First-principles data

methylated amorphous SiO2 (a model of SiOCH), with 2.8 Si-CH3 and 1.4 OH per nm², bis(ethylcyclopentadienyl)ruthenium adsorbed on a full inhibitor layer of butyltrihydroxysilane (bound by Si(nBu)(OH)3 → SiC4H11O3* + H*; 2.8 per nm²), 1.45 nm² cell by transition-state theory on rev-vdW-DF2//r2SCAN+rVV10 (remark: not checked against measurements; one patch of a glass that a learned potential made; the slab may have a lower form; with estimated vibrations) → Arrhenius Ea for molecular desorption at 250 °C 0.65 eV, base-10 logarithm of the rate constant for desorption of the intact molecule in s⁻¹ at 150 °C 10.5, base-10 logarithm of the rate constant for desorption of the intact molecule in s⁻¹ at 250 °C 12.0, base-10 logarithm of the rate constant for desorption of the intact molecule in s⁻¹ at 350 °C 13.0